crystal & space group & method & remark & energy of mixing from Mg3La and Ag3La in the Fm-3m structure [meV/atom] \\
\hline
Mg$_2$AgLa & Fm-3m & LDA & doubtful: it includes the strain energy of another functional's geometry & 19.55 \\
MgAg$_2$La & Fm-3m & GGA-PBEsol & doubtful: the cell and its end members may not have kept one structure & -120.3 \\